Calculated properties

Crystal, Space group, Case, Method, Remark, Result
nickel, Fm-3m, "migration of the W(Ni)–v(Ni) pair, path: the lowest for long-range travel", PBEsol, the same calculation in RPBE missed its lab check, "pressure derivative of the migration barrier, dE_m/dP -0.5 Å³; rate of change of the diffusion barrier with equibiaxial tensile strain in the (111) plane, lowest value over orientations -13 meV/%; strain derivative of the migration barrier for biaxial strain in the (111) plane (tensile positive), maximum over orientations 33 meV/%; (∂Em/∂ε)_min over orientations, uniaxial stress along [100], tension positive -83 meV/%; upper limit over orientations of the slope of hopping barrier versus tensile strain, uniaxial loading along [100] 45 meV/%"
ligand-exchange pathway from MoH2Cl2 + SiH4 to MoH3Cl + SiH3Cl in the gas phase, -, -, ωB97M-V//ωB97X-D3(BJ), not checked against measurements, 298 K reaction enthalpy 62.2 kJ/mol; ΔGr at 1 bar and 100 °C 59.8 kJ/mol; ΔGr at 1 bar and 200 °C 59.0 kJ/mol; ΔGr at 1 bar and 300 °C 58.1 kJ/mol; ΔGr at 1 bar and 400 °C 57.1 kJ/mol
a single F adatom on Zn(0001), -, -, r2SCAN+rVV10, not checked against measurements, energy change on adsorbing an isolated atom on the surface (negative if bound) -4.090 eV
wurtzite GaN, P63mc, "Cd on Ga's site next to O on N's site, in its lowest form at each charge", r2SCAN, not checked against measurements, lowest principal value of the force dipole tensor at defect charge q = 0 (positive when it dilates the crystal) 9.5 eV; median of the three elastic dipole tensor eigenvalues for the defect with charge 0 (positive when the crystal tends to expand) 9.9 eV; maximum eigenvalue of the elastic dipole tensor Pij for q = 0 (positive = expansive) 10.2 eV
trimethylchlorosilane (TMCS) adsorbed on clean Au(111), -, "molecular adsorption, coverage 0.86 nm⁻²", rev-vdW-DF2, the same calculation in r2SCAN+rVV10 missed its lab check; the real surface's reconstruction is left out, E_ads (negative for stable adsorption) -0.46 eV
uncovered (110) face of tungsten, -, "band of the antisymmetric W-O stretch of O bonded to Mo and three W (one mode per cell) at the reacting site after the step MoO2Cl* → MoO2* + Cl* (earlier: MoO2Cl2 dissociates at its bond to Cl), cell covering 1.1 square nanometres", r2SCAN+rVV10, "such values missed their lab check in r2SCAN+rVV10; other bonds also changed, which the equation doesn't show; the product may have lower forms", vibrational frequency in the harmonic approximation 339 1/cm
"bond-breaking step MoO2I2* → MoOI2* + O* on hydrogen-precovered molybdenum (110), 10.7 H nm⁻²", -, 1.12 nm² of surface per periodic cell, harmonic transition-state theory on r2SCAN+rVV10//rev-vdW-DF2, "the same calculation in rev-vdW-DF2 missed its lab check on clean surfaces' barriers; may be too fast, as any rise to the separated fragments isn't counted", "log10 of the reactive uptake coefficient at 300 °C, excluding site blocking by the layer 0.0"
gaseous Fe(C2Me2)(CO)3, -, name: (2-butyne)tricarbonyliron, binary-encounter-Bethe (BEB) theory on Hartree-Fock orbitals with an ωB97M-V threshold, not checked against measurements; its ionization threshold is unsure, total cross section for ionization by electron impact at 8 eV 0.00187 Å²; total cross section for ionization by electron impact at 12 eV 1.20 Å²